H-covered Si(001)-2×1 with rebonded SB steps, reaction SiH4(g) + H* → SiH3* + H2(g) (exchange with a surface group; the molecule's Si atom gives one of its own H atoms to the leaving group, and takes the surface's) at a surface Si atom that is rebonded to a step, 4.73 nm² cell
functional: r2SCAN+rVV10
d(Si–Si) at the TS (bond formed): 3.64 angstrom
d(Si–H) at the TS (bond formed): 2.89 angstrom
d(H–H) at the TS (bond formed): 1.14 angstrom
TS bond length r(Si–H), shortest of 3 bonds broken in the reaction: 1.50 angstrom
length of the longest of 3 scissile Si–H bonds in the TS geometry: 1.65 angstrom
lower bound on the magnitude of the imaginary frequency at the transition state: 1068 cm⁻¹

clean Si0.5Ge0.5(001)-(2×1) strained to Si (−2.0%), reaction SiH3CH3(g) → SiH2CH3* + H* (dissociative adsorption) at the two atoms of one dimer (bare Si and bare Si), 2.36 nm² simulation cell
functional: r2SCAN+rVV10
remark: one random arrangement of the alloy
d(Si–Si) at the TS (bond formed): 2.78 angstrom
d(H–Si) at the TS (bond formed): 1.59 angstrom
d(Si–H) at the TS (bond cleaved): 1.75 angstrom
lower bound on the magnitude of the imaginary frequency at the transition state: 150 cm⁻¹